{"formula": "rhombohedral InSbSeTe2", "sg": "R3m, #160", "xc": "optB88-vdW", "E_form [eV atom⁻¹]": -0.29}
{"formula": "monoclinic Ge2IrPt3Si2", "sg": "Pm, #6", "xc": "revTPSS", "remark": "doubtful: it includes the strain energy of another functional's geometry", "E_form [eV atom⁻¹]": -0.62}